{"compound": "CH3C(CH)NH2 adsorbed on Pt(111)", "method": "rev-vdW-DF2", "remark": "this method missed its lab check", "energy of formation from CH4(g), NH3(g) and H2(g) [eV]": 1.80}
{"compound": "1T-SnS2-monolayer-supported Bi2 cluster", "system": "lowest form found, unreacted with the surface", "method": "PBEsol", "remark": "the same calculation in r2SCAN+rVV10 missed its lab check", "average energy per atom needed to remove all atoms of the cluster from the surface to vacuum as free atoms [eV]": 1.89}
{"compound": "baddeleyite (ZrO2)", "system": "carbon-hafnium pair (CO–HfZr), charge +1, spin 1/2, on the O site with 3 Zr at a mean 2.09 Å, about C1 symmetry, nucleus: O with 2 Zr at 2.06 to 2.11 Å and 1 Hf at 2.08 Å, 2.77 Å from the atom with the most spin", "method": "HSE06", "¹⁷O isotropic hyperfine coupling constant [MHz]": -11.2, "¹⁷O dipolar hyperfine coupling T (A∥ = a_iso + 2T) [MHz]": -3.97, "¹⁷O quadrupolar coupling constant CQ [MHz]": -0.91, "nuclear quadrupole coupling asymmetry η": 0.51, "Voronoi atomic spin population ρ [electrons]": 0.026, "l = 0 projected spin population in the atom's PAW sphere [electrons]": 0.001}
{"compound": "amorphous GaZnO_x (Ga/Zn = 5/1)", "system": "O atom (bonded to 3 Ga; 3.04 Å from the defect) at interstitial H (charge -1; as H on metal; nearest metals Zn at 1.7 Å, Ga at 1.7 Å, Ga at 2.6 Å, Ga at 2.6 Å and Ga at 3.3 Å)", "method": "LAK on r²SCAN geometries", "remark": "such values missed their lab check; a learned potential made the glass; usually not the lowest form at this charge", "NQCC C_Q for ¹⁷O [MHz]": 5.81}
{"compound": "InGaZnO4 in the amorphous state", "system": "reaction In-O + H2 → In-H + H-O of one molecule with one In-O bond, at one 2.09 Å bond picked for a low transition state, with the attacked In bonded to 5 O, and the leaving O to 1 Zn and 2 In at angles of 93° and 132° to the bond", "method": "r²SCAN+rVV10", "remark": "not checked against measurements; a learned potential made the glass; other bonds change too; the search is unsure in glasses with a metal; includes a lasting rearrangement of the glass", "encounter complex energy relative to the infinitely separated molecule and glass [eV]": 0.34}
{"compound": "hydroxylated α-Al2O3(0001) slab carrying 15.3 bridging OH groups per square nanometre", "system": "reaction O-H* + O-Al(OMe)2* → (O)2Al(OMe)* + MeOH (later ligand exchange; following O-H* + Al(OMe)3 → O-Al(OMe)2* + MeOH; the grafted Al is bonded to one O and two OH of the surface), 1.37 nm² cell", "method": "RPBE//r²SCAN+rVV10", "remark": "r2SCAN+rVV10 missed its lab check on barriers", "Ea [eV]": 0.37, "activation barrier for the reverse reaction, starting from the adsorbed products [eV]": 0.68, "overall barrier Eb (biggest climb from any state to a downstream state, up to and including desorption) [eV]": 0.37}
{"compound": "reaction Al(CH3)2(Cp)* → Al(CH3)2* + (Cp)* on Al-terminated NiAl(100)", "method": "harmonic transition-state theory on optB88-vdW//rev-vdW-DF2", "remark": "the same calculation in rev-vdW-DF2 missed its lab check on barriers; no saddle was found on the path", "log10 of the backward rate constant in site⁻¹ s⁻¹ at 300 °C and unit coverages": 7.4, "log10 of the reaction probability per incident gas molecule at 300 °C": 0.0}
{"compound": "gas-phase dissociation Ti(GeH3)(NMe2)3⁻ → Ti(GeH3)(NMe2)2⁻ + NMe2", "method": "ωB97M-V//ωB97X-D3(BJ)", "remark": "not checked against measurements", "E_diss at 0 K [eV]": 3.53}
{"compound": "aqueous [Pt(C5H7O2)(OH)3(H2O)2]", "system": "octahedral, singlet, ligand bound by 1 C; ligand, in any protonation state: acetylacetonate", "method": "B3LYP-D4/C-PCM with no outer waters", "highest vibrational wavenumber in the harmonic approximation [cm-1]": 3792}
{"compound": "HfC", "space_group": "Fm-3m", "system": "interstitial niobium (Nb_i) diffusion", "method": "r²SCAN", "QTAIM charge of Nb in the ground-state configuration [e]": 1.19, "magnetic moment of Nb in the lowest-energy state [μ_B]": 0, "relaxation volume in the lowest-energy state [Å³]": 28.3, "closest Nb-C contact in the lowest-energy structure [Å]": 2.02, "closest Nb-Hf contact in the lowest-energy structure [Å]": 2.47}
{"compound": "Si vacancy with added 3 H near the interface of HfO2/SiO2 on Si0.75Ge0.25(001) strained to Si", "system": "3.1 Å into the Si0.75Ge0.25 from interface 1, the upper (001) face of Si0.75Ge0.25 against SiO2", "method": "r²SCAN", "remark": "one site in one model; not checked against measurements", "binding energy (positive if bound) relative to 3 separate atoms of interstitial H 6.6 Å into the Si0.75Ge0.25 (Fermi level at the VBM of Si0.75Ge0.25) [eV]": 6.06}
{"compound": "MgO", "system": "boron-titanium pair (BMg–TiMg), charge 0, spin 3/2, about C1 symmetry, nucleus: B with 3 O at 1.51 to 1.54 Å and 3 Mg at 2.51 to 2.54 Å, part of the defect, 3.03 Å from the atom with the most spin", "method": "r²SCAN on HSE06 geometries", "remark": "a state with opposed spins is lower; the ground state is unsure; in a test radical the isotropic part was over 25% off the all-electron value", "isotropic component of the boron-11 hyperfine interaction [MHz]": 236, "¹¹B anisotropic hyperfine constant b (A∥ = a + 2b) [MHz]": 12.4}
{"compound": "α-quartz SiO2(10-10) with 7.6 vicinal silanols per nm²", "system": "etch step (*O)2SiF2 + HF(g) + H2O(g) → (*O)SiF3 + *OH + H2O(g) (HF breaking the Si-O back bond, with H2O as the proton's relay; once the site has reacted with 1 HF), 1.31 nm² cell", "method": "HSE06-D3(BJ)//r²SCAN+rVV10", "calculated band gap of the thin slab before the reaction step, including surface states [eV]": 7.31, "E_HOMO (slab, before reaction, vs. vacuum) [eV]": -9.23, "E_LUMO (slab, before reaction, vs. vacuum) [eV]": -1.92, "calculated thin-slab E_gap incl. surface states after reaction and desorption of any volatile product [eV]": 7.14, "slab HOMO energy vs. vacuum after reaction, with any gas-phase product removed [eV]": -9.37, "slab LUMO energy vs. vacuum after reaction, with any gas-phase product removed [eV]": -2.23}
{"compound": "CuAu-I ordered In0.5Ga0.5As", "system": "tin-vacancy pair (SnIn–VIn), In and Ga in alternate (001) planes (the real alloy is mostly random), charge -2", "method": "r²SCAN", "remark": "such values missed their lab check; one k-point can split like atoms by about 0.3 eV", "initial-state ΔBE(As 3d) vs. defect-free crystal (single atom at r = 1.4 Å from defect center) [eV]": -0.48, "average change in arsenic 3d binding energy from its perfect-crystal value for 2 atoms 3.0 Å from the defect center (initial-state approximation) [eV]": -0.89, "average change in arsenic 3d binding energy from its perfect-crystal value for 2 atoms 3.4 Å from the defect center (initial-state approximation) [eV]": -0.10, "initial-state ΔBE(As 3d) vs. defect-free crystal (single atom at r = 4.0 Å from defect center) [eV]": -0.91, "initial-state ΔBE(As 3d) vs. defect-free crystal (single atom at r = 4.5 Å from defect center) [eV]": 0.02}
{"compound": "prereaction complex for the ligand exchange ScHCl2(g) + BH3(g) → ScH2Cl(g) + BH2Cl(g)", "system": "singlet", "method": "ωB97X-D3(BJ)", "S − ΣS(free reactants) at 298 K, 1 bar [J/(mol K)]": -133.2, "r_Sc–B (extra reactant–reactant bond) [Å]": 2.24, "Sc-B Mayer bond order (extra bond between the reactants)": 0.59, "r_Sc–H (extra reactant–reactant bond) [Å]": 2.10, "Sc-H Mayer bond order (extra bond between the reactants)": 0.24, "r_H–B (extra reactant–reactant bond) [Å]": 1.26}
{"compound": "AuAl2", "space_group": "Fm-3m", "system": "He bound to the Au vacancy, He next to 8 Al and 5 Au", "method": "r²SCAN+rVV10 on rescaled r²SCAN geometries", "remark": "not checked against measurements; a site further from the vacancy may bind it more", "interstitial He–vacancy binding energy without zero-point correction (positive = attractive) [eV]": -0.09, "He–vacancy binding energy (relative to interstitial He, positive for attraction, with r2SCAN ZPE correction) [eV]": -0.09}